Computed values

Compound  Space group  Case  Method  Remark  Top optical phonon [cm⁻¹]
monoclinic Ba9Te2Se  C2/m  -  PBEsol  without LO-TO splitting  120
orthorhombic PtGe2  Pnnm  +3.6% strain along [001], no Poisson relaxation  r²SCAN  without LO-TO splitting  232